r2SCAN predicts that K<sub>3</sub>LaBr<sub>6</sub> (space group R-3, No. 148) has a lattice constant a of 8.311 Å and a unit-cell edge length c of 20.52 Å. r2SCAN predicts that Pt substituting for Fe in FeSi (space group Pm-3m) (1 in 16) has a lattice constant a of 2.756 Å, a mean distance between the dopant and its 8 nearest neighbours of 2.493 Å and a ΔV<sub>atom</sub>/V<sub>atom</sub> of 3.195 %.